Simulation summary

HfBe4C3 (P-3m1) by r2SCAN+rVV10 => density 6.09 g/cm³, energy above competing phases 339 meV/atom, cohesive energy 5.83 eV/atom, states at Fermi level 0.12 per eV per atom
Ca2Ni7 (R-3m) by r²SCAN => density 6.51 g/cm³, energy above competing phases -2 meV/atom, cohesive energy 4.19 eV/atom, states at Fermi level 0.71 per eV per atom